[r2SCAN] reduced-density amorphous InGaZnO4 (ρ = 5.24 g cm⁻³), Ga atom (bonded to 4 O; 3.34 Å from the defect) at interstitial H (charge -1; as H on metal; nearest metals Zn at 1.6 Å, In at 2.0 Å, Ga at 2.9 Å, Ga at 3.1 Å and In at 3.3 Å) (remark: such values missed their lab check; a learned potential made the glass; usually not the lowest form at this charge): ⁷¹Ga quadrupolar coupling constant C_Q = -19.4 MHz, asymmetry ηQ of the quadrupole coupling tensor = 0.58